Calculated properties

With DFT (PBEsol), we obtain for orthorhombic ordered Ge0.8Si0.2 (Imma, No. 74) (+1.5% biaxial strain in the (001) plane) (remark: doubtful) a strain energy of 3.831 meV atom⁻¹.
Calculations on monoclinic ordered WS0.5Se1.5 (C2/m, No. 12) (+2% biaxial strain in the (100) plane) with r2SCAN+D3(BJ) yield a strain energy of 12.01 meV atom⁻¹ and a mean in-plane normal stress in the tension-positive convention of 4.773 GPa.
With PET-MAD-S 1.6 (machine-learned potential), we obtain for monoclinic ScBiO3 (Cc, No. 9) (-1.2% biaxial strain in the (100) plane) (remark: doubtful) a strain energy of 2.329 meV atom⁻¹ and a mean in-plane normal stress in the tension-positive convention of -2.304 GPa.
With EAM (force field), we obtain for monoclinic PtAgCu4 (Pm, No. 6) (+1% biaxial strain in the (001) plane) a strain energy of 1.575 meV atom⁻¹ and a mean in-plane normal stress in the tension-positive convention of 1.897 GPa.
Calculations on orthorhombic SnGeS3Se (Ima2, No. 46) (+3% biaxial strain in the (001) plane, other dimensions held) with PET-OMAD-S (machine-learned potential) yield a strain energy of 11.39 meV atom⁻¹ and a mean in-plane normal stress in the tension-positive convention of 2.601 GPa.
With r2SCAN meta-GGA, we obtain for orthorhombic BaPbO3 (Imma, No. 74) (-1.5% uniaxial strain along [100], other dimensions held) a strain energy of 2.651 meV atom⁻¹ and a σ (uniaxial, tension positive) of -3.178 GPa.
Calculations on orthorhombic Cd3F2Br2Cl2 (Fmmm, No. 69) (+1% uniaxial strain along [001]) with CHGNet 0.3.0 (machine-learned potential) yield a strain energy of 0.376 meV atom⁻¹ and a σ (uniaxial, tension positive) of 0.456 GPa.
Calculations on HfZr2TiO8 (I-42m) (-1.6% uniaxial strain along [001]) with DFT (PBE) yield a strain energy of 2.492 meV atom⁻¹ and a σ (uniaxial, tension positive) of -4.317 GPa.
Calculations on cubic perovskite RbZnF3 (Pm-3m) (+0.5% biaxial strain in the (111) plane) with DFT (PBE) yield a strain energy of 0.263 meV atom⁻¹ and a mean in-plane normal stress in the tension-positive convention of 0.627 GPa.
Calculations on trigonal TiO2 (P3_221, No. 154) (+2.4% biaxial strain in the (0001) plane, other dimensions held) with DFT (PBEsol) (remark: doubtful: it includes the strain energy of another functional's geometry) yield a strain energy of 21.14 meV atom⁻¹.
With DFT-LDA, we obtain for rhombohedral InGaAsSb (R3m, No. 160) (-0.75% uniaxial strain along [11-20]) a strain energy of 0.412 meV atom⁻¹ and a σ (uniaxial, tension positive) of -0.634 GPa.
With DFT (PBEsol), we obtain for Fe3N (P6322) (-1% biaxial strain in the (11-20) plane) (remark: doubtful) a strain energy of 2.433 meV atom⁻¹.
Calculations on cubic PbCl2 (Fm-3m, No. 225) (-3% uniaxial strain along [110]) with r2SCAN meta-GGA yield a strain energy of 2.280 meV atom⁻¹ and a σ (uniaxial, tension positive) of -0.793 GPa.
With PET-MAD-S 1.6 (machine-learned potential), we obtain for SrCuZnGe2 (I-4m2) (+0.75% biaxial strain in the (001) plane) a strain energy of 0.817 meV atom⁻¹ and a mean in-plane normal stress in the tension-positive convention of 0.927 GPa.
With rev-vdW-DF2, we obtain for monoclinic WSTe (Pm, No. 6) (-1% biaxial strain in the (001) plane) a strain energy of 2.959 meV atom⁻¹ and a mean in-plane normal stress in the tension-positive convention of -2.114 GPa.
Calculations on trigonal RbAu3PI (P3m1, No. 156) (+4.5% shear strain between [11-20] and [0001]) with DFT-LDA (remark: doubtful: it relaxed to a cell whose proportions differ from the given one's by over 8%) yield a strain energy of 2.703 meV atom⁻¹ and a stress in shear of 0.712 GPa.